Computed values

[r2SCAN+U] Ag5Cu3F12 (#189): shortest Cu–F bond length = 1.88 Å, shortest Ag–F bond length = 2.29 Å
[r2SCAN] Ti3WN4 (#221): plasma energy ħω_p = 8.40 eV, Fermi velocity vF (rms) = 7.42 ×10⁵ m/s, electrical resistivity times electron MFP = 5.26 ×10⁻¹⁶ Ω m²
[r2SCAN+rVV10] Rb2Na12Te7 (#174): ΔEf = -1.13 eV per atom
[r2SCAN] SrRhAs2 (#63): plasma energy ħω_p = 4.02 eV, Fermi velocity vF (rms) = 4.94 ×10⁵ m/s, electrical resistivity times electron MFP = 16.9 ×10⁻¹⁶ Ω m², lowest plasma frequency ωp = 2.21 eV, largest intraband plasma frequency = 4.68 eV, figure of merit ρλ along the optimal transport axis = 12.5 ×10⁻¹⁶ Ω m²
[r2SCAN+rVV10 shifted to the HSE06 gap] Ba2InO3I (#129): static refractive index n(0) = 2.04, electronic contribution to the dielectric constant = 4.17, index of refraction n for 589 nm light = 2.11, long-wavelength Δn = 0.028, birefringence Δn at 589 nm = 0.042, Abbe number Vd = 20
[r2SCAN+U shifted to the HSE06 gap] CdCrF5 (#15): static refractive index n(0) = 1.53, electronic contribution to the dielectric constant = 2.33, index of refraction n for 589 nm light = 1.54, long-wavelength Δn = 0.043, birefringence Δn at 589 nm = 0.046, Abbe number Vd = 63
[r2SCAN] Sr2Al7 (#164): plasma energy ħω_p = 4.14 eV, Fermi velocity vF (rms) = 5.91 ×10⁵ m/s, electrical resistivity times electron MFP = 18.2 ×10⁻¹⁶ Ω m², lowest plasma frequency ωp = 2.82 eV, largest intraband plasma frequency = 4.67 eV, figure of merit ρλ along the optimal transport axis = 14.6 ×10⁻¹⁶ Ω m²
[r2SCAN] YNiRhB2C (#119): cell volume per atom = 11.4 A^3/atom